DFT results

- Zr4TaNb3N8 (Amm2), neutral N vacancy (next to 1 Nb, 1 Ta and 4 Zr), 32-atom cell: HSE06 hybrid DFT N(E) within ~0.4 eV of E_F 0.318 states/eV per atom
- Au4 Ca1 Pd2 (No. 139), Zn substituting for Pd, 1 out of 8: r2SCAN+SOC N(E) within ~0.4 eV of E_F 0.301 states/eV per atom
- Ir1 Mo1 Ti1 Zr1 (No. 216), neutral Mo-on-Ir antisite, 32 atoms per supercell: r2SCAN+SOC N(E) within ~0.4 eV of E_F 0.749 states/eV per atom
- La1 Mg8 Sb6 (No. 148), Pb substituting for Sb, 1 out of 12: optB86b-vdW (remark: doubtful) N(E) within ~0.4 eV of E_F 0.185 states/eV per atom
- Fe1 Sb3 Se2 Te2 Y8 (No. 12): r2SCAN meta-GGA N(E) within ~0.4 eV of E_F 0.499 states/eV per atom, mixing energy relative to Y₈FeSb₃Te₄ and Y₈FeSb₃Se₄ in the R3̄m structure -9.739 meV atom⁻¹
- C1 N1 Ti6 (No. 163), neutral interstitial N, 48 atoms per supercell: HSE06 hybrid DFT N(E) within ~0.4 eV of E_F 0.521 states/eV per atom
- ordered Ca₄Sb₂.₅P₀.₅ (No. 82), neutral missing Sb atom (site 2 of 2), 28 atoms per supercell: r2SCAN meta-GGA N(E) within ~0.4 eV of E_F 0.335 states/eV per atom
- Bi1 La1 Ni1 (No. 194): vdW-DF3-opt2 N(E) within ~0.4 eV of E_F 0.573 states/eV per atom
- Ti3VGeSi7 (P2): HSE06 hybrid DFT N(E) within ~0.4 eV of E_F 0.246 states/eV per atom
- Cu3Au-type PtNi₃, Mn substituting for Ni, 1 out of 24: HSE12s (remark: doubtful: the cell isn't fully relaxed) N(E) within ~0.4 eV of E_F 0.281 states/eV per atom, spin polarization near E_F -39.02 %, total spin magnetic moment of the cell 29.12 Bohr magnetons, largest local magnetic moment (spin contribution) 4.455 Bohr magnetons
- Fe1 Ge2 Sc1 Zr1 (No. 12): DFT-LDA N(E) within ~0.4 eV of E_F 0.758 states/eV per atom
- Ru3 V2 (No. 139), Mn substituting for vanadium, 1 out of 10: GGA-PBEsol N(E) within ~0.4 eV of E_F 0.895 states/eV per atom, spin polarization near E_F 1.43 %, total spin magnetic moment of the cell 3.045 Bohr magnetons, largest local magnetic moment (spin contribution) 2.883 Bohr magnetons
- La1 Pd1 Sn1 (No. 157): GGA-PBEsol N(E) within ~0.4 eV of E_F 0.401 states/eV per atom
- TaWSSe3 (P-6m2): optB88-vdW N(E) within ~0.4 eV of E_F 0.406 states/eV per atom
- Ti2Fe4AlGa (Pmma): optB86b-vdW N(E) within ~0.4 eV of E_F 0.997 states/eV per atom, spin polarization near E_F -30.11 %, largest local magnetic moment (spin contribution) 0.701 Bohr magnetons
- La2Ir3RhGe4 (P-4m2), neutral Ir-on-Ge antisite (site 3 of 3), 30-atom cell: r2SCAN meta-GGA N(E) within ~0.4 eV of E_F 0.507 states/eV per atom
- Al1 Co2 Si2 (No. 164), Sb substituting for Si, 1 out of 18: r2SCAN+SOC N(E) within ~0.4 eV of E_F 0.301 states/eV per atom
- K2BaTa3O9 (P-3m1): LAK N(E) within ~0.4 eV of E_F 0.152 states/eV per atom
- Al4 Mo1 Ni2 Ti1 (No. 25), neutral Mo-on-Ti antisite, 32 atoms per supercell: BLYP N(E) within ~0.4 eV of E_F 0.600 states/eV per atom
- Ca1 O4 Rh3 (No. 223), neutral missing O atom, 32 atoms per supercell: r2SCAN meta-GGA (remark: doubtful: the average over energy may be far from the value at the Fermi level itself, and can even change the other way) N(E) within ~0.4 eV of E_F 0.790 states/eV per atom
- LaYAl2 (Fm-3m), neutral B interstitial, 32-atom cell: HSE06 hybrid DFT N(E) within ~0.4 eV of E_F 0.384 states/eV per atom
- Bi2 Eu1 Mg1 (No. 69): r2SCAN meta-GGA N(E) within ~0.4 eV of E_F 1.928 states/eV per atom, spin polarization near E_F 92.65 %, largest local magnetic moment (spin contribution) 6.930 Bohr magnetons
- Fe1 Ge3 Ir4 La2 (No. 115), neutral Ir-on-La antisite, 30 atoms per supercell: r2SCAN meta-GGA (remark: not the ground state) N(E) within ~0.4 eV of E_F 0.573 states/eV per atom, spin polarization near E_F -21.49 %, total spin magnetic moment of the cell 9.641 Bohr magnetons, largest local magnetic moment (spin contribution) 3.182 Bohr magnetons
- Si2 Ta3 (No. 127), neutral missing Ta atom (6-fold site), 30 atoms per supercell: HSE06 hybrid DFT N(E) within ~0.4 eV of E_F 0.324 states/eV per atom
- Ag4 Au5 Cu6 (No. 146): GGA-PBEsol N(E) within ~0.4 eV of E_F 0.310 states/eV per atom, mixing energy relative to Au₃Cu₂ and Ag₃Cu₂ in the P3̄m1 structure -19.26 meV atom⁻¹
- Ir7 Si1 (No. 225), neutral missing Ir atom (next to 10 Ir and 2 Si), 32 atoms per supercell: r2SCAN meta-GGA (remark: doubtful: the k-mesh, or the interpolation on it, may be too coarse) N(E) within ~0.4 eV of E_F 0.758 states/eV per atom
- Cu4 In1 Pb5 Ti6 (No. 38): GGA-PBEsol N(E) within ~0.4 eV of E_F 0.820 states/eV per atom
- Au1 Cu2 Ni6 Sn3 (No. 139), neutral missing Ni atom (8-fold site), 24 atoms per supercell: r2SCAN meta-GGA N(E) within ~0.4 eV of E_F 0.558 states/eV per atom
- CaMg5Sc4 (P4/mmm): HSE06 hybrid DFT N(E) within ~0.4 eV of E_F 0.746 states/eV per atom
- Mo3 Si4 (No. 139): v2-sregTM N(E) within ~0.4 eV of E_F 0.262 states/eV per atom
- C6 Nb2 Ta3 V1 (No. 12): r2SCAN+SOC N(E) within ~0.4 eV of E_F 0.396 states/eV per atom
- Al1 Re8 Ti2 Zr1 (No. 156): HSE06 hybrid DFT N(E) within ~0.4 eV of E_F 0.561 states/eV per atom